Calculated properties

| Crystal | Symmetry | Method | Result |
|---|---|---|---|
| HoCr2Si2 | I4/mmm | DFT (r2SCAN) | R at λ = 450 nm 40 %; R at λ = 550 nm 50 %; R at λ = 633 nm 55 %; R at λ = 650 nm 53 % |
| Rb2KScBr6 | P21/c, #14 | r2SCAN+rVV10 | ΔHf -2.01 eV/atom |
| Pd3PtAl3Si | R3, #146 | DFT (r2SCAN) | ε2^inter(0.5 eV) 7.9; ε2^inter(0.75 eV) 5.8; ε2^inter(1 eV) 14; ε2^inter(1.25 eV) 23; ε2^inter(1.5 eV) 27; ε2^inter(2 eV) 18 |
| ordered YOI0.5Br0.5 | P4mm, #99 | r2SCAN+rVV10 shifted to the HSE06 gap | long-wavelength index of refraction 2.06; optical permittivity ε_opt 4.25; index of refraction at 589 nm 2.11; Δn(λ → ∞) 0.107; optical birefringence at 589 nm 0.118; reciprocal dispersive power 30 |